D03 Fe₃Ga (space group Fm-3m, No. 225), Au atom occupying a Fe lattice site (next to 4 Fe and 4 Ga), 1 out of 24
functional: optPBE-vdW
density of states within about 0.4 eV of the Fermi level: 0.916 states/eV per atom
spin polarisation near the Fermi level: -37.34 %
net spin moment of the cell: 48.26 μB
largest spin moment on one atom: 2.428 μB

ZrTaCo₄ (space group F-43m, No. 216), neutral Ta antisite on the Zr site, 24-site supercell
functional: PBEsol
density of states within about 0.4 eV of the Fermi level: 1.352 states/eV per atom
spin polarisation near the Fermi level: -14.62 %
net spin moment of the cell: 5.932 μB
largest spin moment on one atom: 0.454 μB

FeCo4Ge (space group C2/m)
functional: SevenNet-l3i5 (machine-learned potential)
volume: 11 Å³ per atom

NiHfAs₂(100) surface (space group P4/nmm, No. 129), 9.5-Å-thick slab
functional: LDA
work function: 4.7 eV

Rh4CoAl5 (space group P4/mmm), (101) surface, 11.6 Å film
functional: PBEsol
net magnetic moment: 0.0 μB per atom

ZrRh₃Zn₂ (space group P-3m1, No. 164), Nb atom occupying a Zr lattice site, 1 out of 6
functional: LDA
remark: doubtful: it includes the strain energy of another functional's geometry
substitution energy: 0.9 eV

Ni₃Sn₂Sb(100) surface (space group Cmcm, No. 63), 17.7-Å-thick slab
functional: PBEsol
density of states within about 0.2 eV of the Fermi level: 0.546 states/eV per atom

Ag₇Cu₂In₃ (space group Pm, No. 6), Cd atom occupying an In lattice site (12-fold site), 1 out of 9
functional: r2SCAN
density of states within about 0.4 eV of the Fermi level: 0.286 states/eV per atom

LaPt (space group Fm-3m, No. 225)
functional: CHGNet 0.3.0 (machine-learned potential)
volume: 28 Å³ per atom

NaSr3TaO6 (space group R-3c), neutral Na vacancy, 44-atom cell
functional: r2SCAN+D3(BJ)-ATM
net spin moment of the cell: 1 μB
largest spin moment on one atom: 0.138 μB

LaPdCuSn₂(100) surface (space group P4/nmm, No. 129), 6.7-Å-thick slab
functional: HSE06
computed band gap: 0.0 eV

Fe2Co2Al7 (space group C2/m), (010) surface, 3.7 Å film
functional: MS1
remark: doubtful: it includes the strain energy of another functional's geometry
surface energy: 2.2 J/m²

Ru₂Co₂NiSi₁₀ (space group C2/m, No. 12)
functional: HSE06
remark: doubtful: it includes the strain energy of another functional's geometry
formation energy: -0.4 eV per atom

Mg₈Bi (space group I4/mmm, No. 139)
functional: optB86b-vdW
density of states within about 0.2 eV of the Fermi level: 0.408 states/eV per atom

La₂Au₆Al(11-20) surface (space group P-3m1, No. 164), 6.3-Å-thick slab
functional: r2SCAN
work function: 4.2 eV

Tl₃BS₃ (space group P2₁/m, No. 11), Co atom occupying a B lattice site, 1 out of 4
functional: r2SCAN
net spin moment of the cell: 4 μB
largest spin moment on one atom: 2.455 μB